1. alpha-AlNaO2: PBE+D3 CBM effective mass 0.40 m_e
2. Zn2CdSeTe2 in Cm, #8, under biaxial strain of -1.2% in the (010) plane: PBEsol CBM effective mass 0.08 m_e
3. ZnCd3Cl8, atomically thin sheet: RPBE CBM effective mass 0.46 m_e
4. MoSeTe in P63mc, #186: MS2 CBM effective mass 0.52 m_e
5. Rb2AgPO4 in P21/m: PBEsol CBM effective mass 0.46 m_e
6. NbLiO3 in R-3, #148, lattice fixed to that of LiAsO3: vdW-DF-cx (remark: doubtful) CBM effective mass 1.47 m_e
7. Ti2SrBaO6 in I4mm, #107, +3% [001]/[100] shear strain: PBE CBM effective mass 0.81 m_e
8. 4H-SiC, (0001) biaxial strain, ε∥ = +3%, ε⊥ = 0: PBE+D3 CBM effective mass 0.33 m_e; vs experimental value: unstrained SiC (4H, P63mc): electron mass 0.36 m_e (conductivity)
9. Al2YLaO6 in R32, #155, under biaxial strain of -1% in the (0001) plane: PBE CBM effective mass 1.24 m_e
10. Al2LuLaO6 in P-3m1, #164: revPBE CBM effective mass 0.40 m_e
11. SrPbBi4O8 in Amm2: r2SCAN CBM effective mass 0.55 m_e
12. Sn2CaBaO6 in Amm2, #38: PBEsol CBM effective mass 0.19 m_e
13. ZnBa2N2 in I4/mmm, #139, under biaxial strain of -1% in the (100) plane: LDA (remark: doubtful: the gap is so narrow that the bands may be inverted) CBM effective mass 0.83 m_e
14. GeSi2N4 in Pm, #6, under biaxial strain of +1% in the (001) plane: GFN1-xTB (tight binding) (remark: doubtful) CBM effective mass 0.86 m_e
15. vacancy-ordered double perovskite Cs2TeCl6 in Fm-3m, #225, uniaxial strain ε = -1.5% along [110]: revPBE (remark: doubtful) CBM effective mass 0.66 m_e
16. As2Te3, atomically thin sheet, biaxially strained in plane by +1.2%: r2SCAN CBM effective mass 0.12 m_e